First-principles data

| Crystal | Space group | Case | Functional | Result |
|---|---|---|---|---|
| Sn2Ge2Se3Te | Pm | +1.6% uniaxial strain along [010], other dimensions held | rev-vdW-DF2 | average nearest-neighbour interatomic distance 2.708 Å; min. Sn–1NN distance 2.787 Å; longest Sn bond length in the first coordination shell 3.515 Å |
| ZrSiO4 | Imm2 | +3.6% shear strain between [100] and [001] | DFT (PBE) | average nearest-neighbour interatomic distance 1.713 Å; min. Si–1NN distance 1.629 Å; longest Si bond length in the first coordination shell 1.636 Å |
| SnK₂Br₆ | P2₁/c, no. 14 | -1.5% (001) biaxial strain, out-of-plane dimension fixed | r2SCAN meta-GGA | average nearest-neighbour interatomic distance 2.779 Å; min. Sn–1NN distance 2.619 Å; longest Sn bond length in the first coordination shell 2.630 Å |
| BaH₂ | Fm3̄m, no. 225 | using the SrH₂ cell parameters | r2SCAN meta-GGA | average nearest-neighbour interatomic distance 2.537 Å; avg. NN distance at the Ba site (8 neighbors) 2.537 Å |
| Ga₂In₄Se₅S | - | two-dimensional (2D) nanosheet, biaxial in-plane strain ε = +1.5% | DFT (PBEsol) | average nearest-neighbour interatomic distance 2.521 Å; vertical distance between the top and bottom atoms 5.288 Å; min. In–1NN distance 2.546 Å; longest In bond length in the first coordination shell 2.764 Å |
| MnGeO3 | R-3 | on the lattice of MnSnO3 | DFT (PBEsol) | average nearest-neighbour interatomic distance 2.020 Å; avg. NN distance at the Ge site (6 neighbors) 1.999 Å |
| Cu₂Na₂TeO₆ | C2/m, no. 12 | [001] axis strained by +1.5%, remaining dimensions unchanged | DFT (PBEsol) | average nearest-neighbour interatomic distance 2.013 Å; min. Cu–1NN distance 1.957 Å; longest Cu bond length in the first coordination shell 1.981 Å |
| BaNiO3-type TiBaS₃ | - | using the BaZrS₃ cell parameters | DFT (PBEsol) | average nearest-neighbour interatomic distance 2.640 Å; avg. NN distance at the Ti site (6 neighbors) 2.453 Å |
| ordered GaTe₀.₅Se₀.₂₅S₀.₂₅ | - | two-dimensional (2D) nanosheet, ε = +2% along the shortest lattice translation, zero transverse strain | DFT (PBEsol) | average nearest-neighbour interatomic distance 2.463 Å; vertical distance between the top and bottom atoms 5.135 Å; min. Te–1NN distance 2.638 Å; longest Te bond length in the first coordination shell 2.668 Å |
| AlRuNb₄C₂ | P3̄m1, no. 164 | [0001]–[112̄0] shear strain: +6.75% | r2SCAN meta-GGA | average nearest-neighbour interatomic distance 2.301 Å; min. C–1NN distance 2.159 Å; longest C bond length in the first coordination shell 2.208 Å |
| Ti₂FeS₄ | C2/m, no. 12 | +3% (001) biaxial strain, out-of-plane dimension fixed | DFT (PBEsol) | average nearest-neighbour interatomic distance 2.328 Å; min. S–1NN distance 2.262 Å; longest S bond length in the first coordination shell 2.491 Å |
| Nb₃Zr₃CN₅ | Cm, no. 8 | using the Ta₃Nb₃CN₅ cell parameters | DFT (PBEsol) | average nearest-neighbour interatomic distance 2.159 Å; avg. NN distance at the Zr site (6 neighbors) 2.219 Å |
| TiTaNb2Co8 | R3m | +3% biaxial strain in the (0001) plane, other dimensions held | r2SCAN meta-GGA | average nearest-neighbour interatomic distance 2.490 Å; min. Nb–1NN distance 2.693 Å; longest Nb bond length in the first coordination shell 3.013 Å |
| Ga₃PAsSb | P3m1, no. 156 | using the Al₃PAsSb cell parameters | DFT (PBEsol) | average nearest-neighbour interatomic distance 2.444 Å; avg. NN distance at the Ga site (4 neighbors) 2.499 Å |
| ordered Si₀.₅Ge₀.₅ | Cm, no. 8 | [010]–[001] shear strain: +4.5% | DFT (PBE) | average nearest-neighbour interatomic distance 2.399 Å; min. Si–1NN distance 2.364 Å; longest Si bond length in the first coordination shell 2.448 Å |
| MnLi₂F₆ | P3̄1c, no. 163 | [0001] axis strained by +4.5%, remaining dimensions unchanged | DFT (PBE) | average nearest-neighbour interatomic distance 1.899 Å; min. Mn–1NN distance 1.838 Å; longest Mn bond length in the first coordination shell 1.838 Å |
| RuSi₂ | Fm3̄m, no. 225 | using the NiSi₂ cell parameters | DFT (PBE) | average nearest-neighbour interatomic distance 2.357 Å; avg. NN distance at the Ru site (8 neighbors) 2.357 Å |
| ilmenite TiMgO₃ | - | +2% (0001) biaxial strain, out-of-plane dimension fixed | DFT (PBE) | average nearest-neighbour interatomic distance 1.933 Å; min. Ti–1NN distance 1.890 Å; longest Ti bond length in the first coordination shell 1.890 Å |
| Hg₂AsBr | P3m1, no. 156 | using the Hg₂AsCl cell parameters | DFT (PBEsol) | average nearest-neighbour interatomic distance 2.697 Å; mean first-shell distance at the Br site 2.664 Å |
| ordered In₀.₅Al₀.₅P₀.₇₅As₀.₂₅ | R3m, no. 160 | -3.6% (0001) biaxial strain, out-of-plane dimension fixed | DFT (PBE) | average nearest-neighbour interatomic distance 2.390 Å; min. As–1NN distance 2.425 Å; longest As bond length in the first coordination shell 2.614 Å |
| 19H-SiC | P3m1, no. 156 | +2.4% (0001) biaxial strain, out-of-plane dimension fixed | DFT (PBE) | average nearest-neighbour interatomic distance 1.911 Å; min. Si–1NN distance 1.908 Å; longest Si bond length in the first coordination shell 1.933 Å |
| VCoS₂Br₂ | - | two-dimensional (2D) nanosheet, biaxial in-plane strain ε = +1.5% | DFT-LDA | average nearest-neighbour interatomic distance 2.315 Å; vertical distance between the top and bottom atoms 5.551 Å; min. V–1NN distance 2.346 Å; longest V bond length in the first coordination shell 2.481 Å |
| Pt2GeSi | P21/m | on the lattice of Ni2GeSi | DFT (PBEsol) | average nearest-neighbour interatomic distance 2.339 Å; avg. NN distance at the Pt site (10 neighbors) 2.512 Å |
| PbS | - | two-dimensional (2D) nanosheet | DFT (PBEsol) | average nearest-neighbour interatomic distance 2.663 Å; vertical distance between the top and bottom atoms 2.800 Å; lattice parameter a 4.167 Å; avg. NN distance at the Pb site (3 neighbors) 2.854 Å |
| Y2ScBN4 | Cm | on the lattice of Y2AlBN4 | DFT (PBE) | average nearest-neighbour interatomic distance 1.779 Å; avg. NN distance at the Sc site (4 neighbors) 2.061 Å |
| NbCo6Ge3Si3 | P6mm | +4.5% shear strain between [0001] and [1-100] | DFT (PBEsol) | average nearest-neighbour interatomic distance 2.332 Å; min. Nb–1NN distance 2.523 Å; longest Nb bond length in the first coordination shell 3.195 Å |
| LiInO2 | I41/amd | +2% uniaxial strain along [001], other dimensions held | DFT (PBEsol) | average nearest-neighbour interatomic distance 2.175 Å; min. O–1NN distance 2.175 Å; longest O bond length in the first coordination shell 2.186 Å |
| Co₂MnWP₂ | Pmn2₁, no. 31 | +3% (100) biaxial strain, out-of-plane dimension fixed | DFT (PBEsol) | average nearest-neighbour interatomic distance 2.318 Å; min. Co–1NN distance 2.228 Å; longest Co bond length in the first coordination shell 2.303 Å |
| B2 GaCo | - | [110] axis strained by -3.6%, remaining dimensions unchanged | DFT (PBE) | average nearest-neighbour interatomic distance 2.436 Å; min. Ga–1NN distance 2.436 Å; longest Ga bond length in the first coordination shell 2.495 Å |
| Sb₂Se₂Te | R3̄m, no. 166 | +2% (0001) biaxial strain, out-of-plane dimension fixed | PBE+D3(BJ) | average nearest-neighbour interatomic distance 2.904 Å; min. Te–1NN distance 3.160 Å; longest Te bond length in the first coordination shell 3.160 Å |
| SnPbCs₂Br₆ | P4/mmm, no. 123 | [100] axis strained by +3.6%, remaining dimensions unchanged | DFT (PBE) | average nearest-neighbour interatomic distance 3.227 Å; min. Sn–1NN distance 2.937 Å; longest Sn bond length in the first coordination shell 3.086 Å |
| ordered ZnGa₀.₅Al₁.₅O₄ | Cm, no. 8 | using the Zn₂InAl₃O₈ cell parameters | DFT (PBE) | average nearest-neighbour interatomic distance 1.946 Å; avg. NN distance at the Ga site (6 neighbors) 2.108 Å |